DFT results

[LDA] tetragonal ZrOS, (100) surface, 9.0 Å thin film: electron affinity χ = 4.75 eV
[PBE] C15 TaCo₂ [No. 227], substitutional Mo impurity at the Ta site, 12.5% Mo-doped (remark: doubtful): total spin magnetic moment of the cell = 5.039 Bohr magnetons
[PET-OMat-S (machine-learned potential)] TaSnS₄ [No. 10], 2D sheet, thickness 1 layer (remark: doubtful: it includes the strain energy of another functional's geometry): E_form = -0.69 eV/atom
[PET-OMAD-S+D3(BJ) (machine-learned potential)] Bi4SeS5 [Pm], sheet, 1 layer: energy of cleavage = 0.57 J m⁻²
[PW91] Cs₂PdHgICl₅ [No. 107]: harmonic average of the effective mass of holes over crystal directions = 0.629 mₑ
[PET-OMat-S+D3(BJ) (machine-learned potential)] tetragonal Na3PS4 [P-421c]: E_form = -1.03 eV/atom
[PBE+D3] wurtzite GaP [No. 186] (remark: doubtful: it includes the strain energy of another functional's geometry): E_form = -0.48 eV/atom [measured: GaP (cubic, F-43m): formation enthalpy -102 kJ/mol]
[LDA] ordered InP₀.₅Sb₀.₅ [No. 115], neutral P-on-In antisite (next to 4 P), 32-atom supercell, referenced to the pure elements: energy of formation = 2.01 eV
[PBE] VMoO₂ [No. 164] (remark: doubtful): DOS near E_F (about ±0.4 eV) = 0.618 states/eV per atom
[PBE+D3(BJ)] HfSSe [No. 156], neutral Se-on-S antisite, 27-atom supercell, referenced to the pure elements: energy of formation = 0.58 eV
[PBE] CaMgC₄ [No. 8]: E_form = 0.17 eV/atom
[PBEsol] orthorhombic PtSi, (001) surface, 12.0 Å thin film (remark: doubtful: it includes the strain energy of another functional's geometry): surface formation energy = 1.86 J m⁻²
[PBE] Au₃CuSn₄ [No. 164], substitutional In impurity at the Sn site (next to 3 Au and 3 Cu), 1 in every 16 substituted: DOS near E_F (about ±0.4 eV) = 0.337 states/eV per atom
[PBE] KAlMo₂O₈ [No. 164], neutral Mo interstitial, 36-site supercell (remark: doubtful): maximum local spin moment = 1.729 Bohr magnetons
[PBEsol] Hf₂PbSi₃N₈ [No. 5] (remark: doubtful: the cell and its end members may not have kept one structure): ΔE_mix vs. C2 Pb₃Si₃N₈ and C2 Hf₃Si₃N₈ = 22.34 meV atom⁻¹
[PET-OMat-S (machine-learned potential)] CoTa₃S₆ [No. 182]: E_form = -0.99 eV/atom